## Mo3Cd (Pm-3n)
LDA results
density of states N(E) averaged over approximately EF ± 0.2 eV: 0.595 states/eV per atom

## WMoTiO9 (P4mm)
r2SCAN+rVV10 results
remark: doubtful: it includes the strain energy of another functional's geometry
formation energy: -2.06 eV per atom

## SnGe5SeTe5 (Cm), +1.5% uniaxial strain along [001]
r²SCAN results
mean atomic volume: 28.3 A^3/atom

## Mg4Rb2Cs2Sb3As (I4mm), using the Cs2K2Mg4Sb3As cell parameters
GGA-PBEsol results
directional harmonic mean hole mass ⟨1/mh*⟩⁻¹: 0.495 mₑ
isotropic shear modulus μ (Hill approximation): 13.47 GPa
aggregate Young's modulus Y (VRH): 33.82 GPa
second-order elastic constant C11: 54.88 GPa
second-order elastic constant C12: 7.35 GPa